DFT results

Within r²SCAN, Pa2AlC2 (space group P4/nmm) is found to have a theoretical density of 10.25 g/cm³, an energy relative to competing phases of 43 meV/atom, an E<sub>coh</sub> of 6.78 eV/atom and a N(E<sub>F</sub>) of 0.70 per eV per atom.

Within r²SCAN, monoclinic NiPd<sub>3</sub>Se (space group #4) is found to have a computed band gap of 0.00 eV.

Within HSE, O1-NiO2 (space group P-3m1) is found to have a computed band gap of 2.48 eV.

triclinic Zn<sub>2</sub>SnO<sub>3</sub>(CO<sub>3</sub>) (space group #2) was studied in r²SCAN+rVV10, where its theoretical density equals 5.53 g/cm³, its energy relative to competing phases equals 91 meV/atom and its E<sub>coh</sub> equals 4.80 eV/atom.

Within r²SCAN+U, monoclinic Gd<sub>2</sub>Ni<sub>2</sub>O<sub>5</sub> (space group #11) is found to have a theoretical density of 7.41 g/cm³ and an energy relative to competing phases of 65 meV/atom.

Within r²SCAN+rVV10, monoclinic La<sub>2</sub>Pd<sub>2</sub>S<sub>5</sub> (space group #12) is found to have a computed minimum direct band gap of 0.96 eV.

monoclinic CaGe<sub>2</sub>Bi<sub>2</sub> (space group #11) was studied in r²SCAN, where its heat of formation equals -0.29 eV/atom.

orthorhombic InNbO<sub>3</sub> (space group #61) was studied in r²SCAN, where its total magnetic moment per atom equals 0.00 μB/atom.

In2SbTe2 (space group C2/m) was studied in r²SCAN+rVV10, where its theoretical density equals 5.50 g/cm³, its energy relative to competing phases equals 52 meV/atom and its E<sub>coh</sub> equals 2.92 eV/atom.

triclinic SbSiSe<sub>4</sub> (space group #2) was studied in r²SCAN+rVV10, where its mean atomic volume equals 28.4 Å^3/atom.

Within r²SCAN+U, tetragonal BaYCuFeO<sub>5</sub> (space group #139) is found to have a mean atomic volume of 12.8 Å^3/atom.

CaVO3F (space group P-62c) was studied in r²SCAN, where its theoretical density equals 3.41 g/cm³, its energy relative to competing phases equals 50 meV/atom and its E<sub>coh</sub> equals 5.82 eV/atom.